DFT results

* PuPt2Si2 (P4/nmm), +1.5% biaxial strain in the (001) plane: PBEsol+SOC (remark: not the ground state) mean density of states in a window of roughly ±0.2 eV centred on E$_{F}$ 1.628 states/eV per atom, largest atomic spin magnetic moment 4.604 μB, maximum magnitude of the site-projected orbital moment 2.938 μB
* SnAuCd (F$\bar{4}$3m): AM05 mean density of states in a window of roughly ±0.2 eV centred on E$_{F}$ 0.308 states/eV per atom, average Fermi velocity 11.09 10⁵ m/s